DFT results

We ran r²SCAN with semicore states on an O atom (bonded to 2 In, 1 Ga and 1 Zn at 1.98 to 2.15 Å) in amorphous In-Ga-Zn-O (In:Ga:Zn = 2:3:1) (quenched structure 7, no defects) (remark: such values missed their lab check; a learned potential made the glass) and found that its ¹⁷O C_Q is -1.79 MHz.
When an O atom (bonded to 3 Ga; 3.24 Å from the defect) at interstitial H (charge -1; as a hydroxyl; nearest metals Ga at 2.4 Å, Ga at 2.5 Å, Ga at 2.5 Å, Ga at 2.7 Å and Ga at 2.9 Å) in amorphous oxide of Ga and Zn in the atomic ratio 5:1 is calculated with r2SCAN (remark: such values missed their lab check; a learned potential made the glass; metals trap two of the electrons; includes a lasting rearrangement of the glass), the ¹⁷O C_Q is 4.05 MHz and the quadrupolar asymmetry parameter η_Q is 0.42.
We ran r2SCAN on an O atom (bonded to 4 In; 3.01 Å from the defect) at interstitial H (charge -1; as H on metal; nearest metals In at 1.9 Å, In at 2.0 Å, In at 2.8 Å, In at 3.3 Å and In at 3.6 Å) in non-crystalline In2O3 (remark: such values missed their lab check; a learned potential made the glass; usually not the lowest form at this charge) and found that its ¹⁷O C_Q is 2.51 MHz and its quadrupolar asymmetry parameter η_Q is 0.72.
When an O atom (bonded to 3 Ga; 2.77 Å from the defect) at an O vacancy (charge 0; the missing O was bonded to 3 Ga; nearest metals Ga at 1.5 Å, Ga at 1.6 Å, Ga at 2.1 Å, Ga at 3.2 Å and Ga at 3.4 Å) in amorphous Ga2O3 is calculated with r2SCAN (remark: such values missed their lab check; a learned potential made the glass), the ¹⁷O C_Q is 4.78 MHz and the quadrupolar asymmetry parameter η_Q is 0.41.
We ran LAK on r²SCAN geometries on an O atom (bonded to 1 Ga and 2 Zn; 3.46 Å from the defect) at an O vacancy holding one H (charge +1; as H on metal; the missing O was bonded to 4 Zn; nearest metals Zn at 1.7 Å, Zn at 2.0 Å, Zn at 2.2 Å, Zn at 2.7 Å and Zn at 3.2 Å) in amorphous oxide of Ga and Zn in the atomic ratio 1:2 (remark: such values missed their lab check; a learned potential made the glass) and found that its ¹⁷O C_Q is 5.13 MHz.
We ran LAK on r²SCAN geometries on an O atom (of a hydroxyl; neighbours Ga at 2.07 Å (which has 5 O), Ga at 2.23 Å (6 O), In at 2.26 Å (6 O); H at 0.984 Å; 0.98 Å from the defect) at interstitial H (charge -1; as a hydroxyl; nearest metals Ga at 2.5 Å, In at 2.7 Å, Ga at 2.7 Å, In at 2.9 Å and Ga at 3.1 Å) in amorphous In-Ga-Zn-O (In:Ga:Zn = 3:1:1) (remark: such values missed their lab check; a learned potential made the glass; it may ionize in a larger cell; metals trap two of the electrons, and in HSE06 such forms are almost never as stable as charge +1; includes a lasting rearrangement of the glass) and found that its ¹⁷O C_Q is -6.27 MHz and its quadrupolar asymmetry parameter η_Q is 0.14.
We ran LAK on r²SCAN geometries on an O atom (bonded to 1 Ga and 2 Zn at 1.81 to 1.99 Å) in amorphous oxide of Ga and Zn in the atomic ratio 1:1 (quenched structure 6, no defects) (remark: such values missed their lab check; a learned potential made the glass) and found that its ¹⁷O C_Q is 4.82 MHz.
When an O atom (bonded to 4 Ga; to 3 Ga without the defect; 3.86 Å from the defect) at an O vacancy with one H 2.8 Å away (charge -1; as H on metal; the missing O was bonded to 3 In; the metals nearest to the vacant site are In at 1.9 Å, In at 2.0 Å, In at 2.5 Å, In at 3.1 Å and In at 3.2 Å) in amorphous In-Ga-Zn oxide (In:Ga:Zn = 4:2:3) is calculated with HSE06 on r²SCAN geometries (remark: such values missed their lab check; a learned potential made the glass; metals trap two of the electrons, and in HSE06 such forms are almost never as stable as charge +1), the ¹⁷O C_Q is -3.01 MHz.
We ran LAK on r²SCAN geometries on an O atom (neighbours Zn at 2.07 Å (which has 3 O), Zn at 2.07 Å (4 O), Zn at 2.11 Å (5 O), Zn at 2.13 Å (5 O), Zn at 2.32 Å (5 O); 2.67 Å from the defect) at an O vacancy (charge 0; the missing O was bonded to 4 Zn; nearest metals Zn at 1.4 Å, Zn at 1.6 Å, Zn at 1.7 Å, Zn at 2.3 Å and Zn at 3.1 Å) in amorphous oxide of In and Zn in the atomic ratio 1:2 (remark: such values missed their lab check; a learned potential made the glass) and found that its ¹⁷O C_Q is -2.15 MHz and its quadrupolar asymmetry parameter η_Q is 0.71.
We ran r²SCAN with semicore states on an O atom (bonded to 1 In and 2 Ga at 1.81 to 2.28 Å) in amorphous oxide of In and Ga in the atomic ratio 1:5 (quenched structure 3, no defects) (remark: such values missed their lab check; a learned potential made the glass; the sign means little, as η is near 1) and found that its ¹⁷O C_Q is 5.40 MHz.
When an O atom (bonded to 2 In and 1 Ga; 3.76 Å from the defect) at interstitial H (charge -1; as H on metal; nearest metals Ga at 1.7 Å, Ga at 1.9 Å, Ga at 2.8 Å, Ga at 2.9 Å and In at 3.3 Å) in amorphous In-Ga-Zn-O (In:Ga:Zn = 3:2:1) is calculated with r2SCAN (remark: such values missed their lab check; a learned potential made the glass; usually not the lowest form at this charge), the ¹⁷O C_Q is 5.73 MHz and the quadrupolar asymmetry parameter η_Q is 0.51.
When an O atom (bonded to 4 In; 3.48 Å from the defect) at interstitial H (charge +1; as a hydroxyl; nearest metals In at 2.6 Å, In at 2.7 Å, In at 2.8 Å, In at 2.9 Å and In at 3.0 Å) in amorphous oxide of In and Zn in the atomic ratio 5:1 is calculated with r2SCAN (remark: such values missed their lab check; a learned potential made the glass; the sign means little, as η is near 1), the ¹⁷O C_Q is -2.02 MHz and the quadrupolar asymmetry parameter η_Q is 0.94.
We ran HSE06 on r²SCAN geometries on an O atom (neighbours Zn at 1.92 Å (which has 4 O), Zn at 1.96 Å (3 O), In at 2.12 Å (5 O), Zn at 2.27 Å (3 O); 2.71 Å from the defect) at interstitial H (charge -1; as H on metal; nearest metals Zn at 1.6 Å, Zn at 1.7 Å, In at 3.0 Å, Zn at 3.0 Å and In at 3.1 Å) in amorphous oxide of In and Zn in the atomic ratio 1:3 (remark: such values missed their lab check; a learned potential made the glass; the structure isn't a minimum in HSE06; usually not the lowest form at this charge) and found that its ¹⁷O C_Q is 3.81 MHz and its quadrupolar asymmetry parameter η_Q is 0.54.
We ran r2SCAN on an O atom (bonded to 2 In, 1 Ga and 1 Zn; 2.85 Å from the defect) at an O vacancy holding two H (charge 0; as two H on metals; the missing O was bonded to 2 In and 2 Zn; nearest metals In at 2.0 Å, Zn at 2.1 Å, Zn at 2.2 Å, In at 2.9 Å and Ga at 3.1 Å) in amorphous In-Ga-Zn oxide (In:Ga:Zn = 1:1:4) (remark: such values missed their lab check; a learned potential made the glass) and found that its ¹⁷O C_Q is -1.67 MHz and its quadrupolar asymmetry parameter η_Q is 0.50.
When an O atom (bonded to 1 In and 2 Ga at 1.89 to 2.12 Å) in amorphous oxide of In and Ga in the atomic ratio 1:1 (quenched structure 7, no defects) is calculated with LAK on r²SCAN geometries (remark: such values missed their lab check; a learned potential made the glass), the ¹⁷O C_Q is 4.46 MHz.
We ran r2SCAN on an O atom (bonded to 2 In and 2 Ga; 3.03 Å from the defect) at interstitial H (charge -1; as H on metal; nearest metals Ga at 1.6 Å, In at 2.1 Å, Ga at 2.8 Å, Ga at 2.8 Å and Ga at 2.8 Å) in amorphous oxide of In and Ga in the atomic ratio 1:2 (remark: such values missed their lab check; a learned potential made the glass; usually not the lowest form at this charge) and found that its ¹⁷O C_Q is -1.36 MHz and its quadrupolar asymmetry parameter η_Q is 0.44.
When an O atom (bonded to 2 In and 1 Zn; to 2 In and 2 Zn without the defect; 3.99 Å from the defect) at an O vacancy (charge +2; the missing O was bonded to 3 In and 1 Zn; nearest metals In at 2.3 Å, In at 2.3 Å, In at 2.6 Å, Zn at 2.7 Å and In at 3.3 Å) in amorphous oxide of In and Zn in the atomic ratio 2:1 is calculated with LAK on r²SCAN geometries (remark: such values missed their lab check; a learned potential made the glass; includes a lasting rearrangement of the glass), the ¹⁷O C_Q is 4.84 MHz.
When an O atom (bonded to 2 In and 1 Ga at 1.92 to 2.13 Å) (the higher in coupling of 2 such) in amorphous oxide of In and Ga in the atomic ratio 2:1 (quenched structure 3, no defects) is calculated with LAK on r²SCAN geometries (remark: such values missed their lab check; a learned potential made the glass), the ¹⁷O C_Q is 4.35 MHz.
When an O atom (bonded to 3 In and 1 Zn; 3.66 Å from the defect) at an O vacancy (charge 0; the missing O was bonded to 1 In, 1 Ga and 2 Zn; nearest metals Ga at 1.4 Å, Zn at 1.6 Å, Zn at 1.7 Å, In at 2.7 Å and Zn at 3.3 Å) in amorphous In-Ga-Zn-O (In:Ga:Zn = 5:1:6) is calculated with HSE06 on r²SCAN geometries (remark: such values missed their lab check; a learned potential made the glass), the ¹⁷O C_Q is -2.17 MHz.
When an O atom (bonded to 3 Ga; 2.96 Å from the defect) at interstitial H (charge +1; as a hydroxyl; nearest metals Ga at 2.4 Å, Ga at 2.4 Å, Ga at 2.6 Å, Ga at 2.9 Å and Ga at 2.9 Å) in amorphous oxide of Ga and Zn in the atomic ratio 2:1 is calculated with LAK on r²SCAN geometries (remark: such values missed their lab check; a learned potential made the glass; includes a lasting rearrangement of the glass), the ¹⁷O C_Q is 5.19 MHz.
When an O atom (bonded to 1 Ga and 3 Zn; 3.60 Å from the defect) at interstitial H (charge -1; as a hydroxyl; nearest metals Zn at 2.4 Å, Zn at 2.5 Å, Zn at 2.5 Å, Ga at 2.5 Å and Zn at 2.9 Å) in amorphous In-Ga-Zn-O (In:Ga:Zn = 1:1:2) is calculated with LAK on r²SCAN geometries (remark: such values missed their lab check; a learned potential made the glass; it may ionize in a larger cell; metals trap two of the electrons, and in HSE06 such forms are almost never as stable as charge +1), the ¹⁷O C_Q is -2.55 MHz.
We ran r2SCAN on an O atom (bonded to 1 In and 4 Zn; 3.49 Å from the defect) at interstitial H (charge +1; as a hydroxyl; nearest metals Zn at 2.2 Å, Zn at 2.3 Å, Zn at 2.5 Å, Zn at 2.8 Å and Zn at 2.9 Å) in amorphous oxide of In and Zn in the atomic ratio 1:5 (remark: such values missed their lab check; a learned potential made the glass; the sign means little, as η is near 1) and found that its ¹⁷O C_Q is -2.90 MHz and its quadrupolar asymmetry parameter η_Q is 0.98.
When an O atom (bonded to 2 In and 1 Ga; 3.49 Å from the defect) at an O vacancy (charge +2; the missing O was bonded to 2 In and 1 Zn; nearest metals In at 2.3 Å, Zn at 2.6 Å, Zn at 2.8 Å, In at 2.9 Å and Zn at 3.2 Å) in amorphous In-Ga-Zn-O (In:Ga:Zn = 2:1:2) is calculated with r2SCAN (remark: such values missed their lab check; a learned potential made the glass), the ¹⁷O C_Q is 5.49 MHz and the quadrupolar asymmetry parameter η_Q is 0.47.
We ran HSE06 on r²SCAN geometries on an O atom (bonded to 3 In; 3.49 Å from the defect) at an O vacancy holding one H (charge +1; as H on metal; the missing O was bonded to 3 In and 1 Zn; nearest metals Zn at 1.8 Å, In at 2.2 Å, In at 2.3 Å, In at 2.8 Å and In at 2.9 Å) in amorphous oxide of In and Zn in the atomic ratio 1:1 (remark: such values missed their lab check; a learned potential made the glass) and found that its ¹⁷O C_Q is 5.99 MHz.